Calculated properties

Q: What does DFT (PBE) give for HfZrN2 [P4/mmm] (on the lattice of HfTiN2)?
A: The C13 is 146.1 GPa, the C33 is 897.7 GPa, the C44 is 129.8 GPa, the Poisson's ratio (Voigt–Reuss–Hill average) is 0.281, the longitudinal wave speed c_L in a polycrystal is 7.585 km s⁻¹ and the S-wave velocity of the polycrystalline material is 4.189 km s⁻¹.

Q: What does revTPSS give for Al2B3N4P [Imm2]?
A: The electron effective mass m* is 0.50 m_0.

Task: estimate the PBEsol+D3(BJ) result for a sheet of BP (remark: without LO-TO splitting).
Answer: highest Γ-point phonon frequency 977 cm^-1

Q: What does DFT (PBE) give for MgCd2ZnSe4 [I-4] (-2.4% biaxial strain in the (001) plane)?
A: The lattice strain Δd/d_0 of the (001) planes is 3.125 %.